{"formula": "AlMoV", "sg": "Cmcm, orthorhombic", "xc": "DFT (r2SCAN)", "resistivity–mean free path product along the worst axis [×10⁻¹⁶ Ω m²]": 18.2}
{"formula": "FeTbGe₂", "sg": "P2₁/m, monoclinic", "xc": "DFT (r2SCAN)", "resistivity–mean free path product along the worst axis [×10⁻¹⁶ Ω m²]": 48.6}
{"formula": "Ga₃Pt₂Y₂", "sg": "C2/m, monoclinic", "xc": "DFT (r2SCAN)", "resistivity–mean free path product along the worst axis [×10⁻¹⁶ Ω m²]": 25.4}
{"formula": "InMg₃Sr₄", "sg": "P4/mmm, tetragonal", "xc": "DFT (r2SCAN)", "resistivity–mean free path product along the worst axis [×10⁻¹⁶ Ω m²]": 21.3}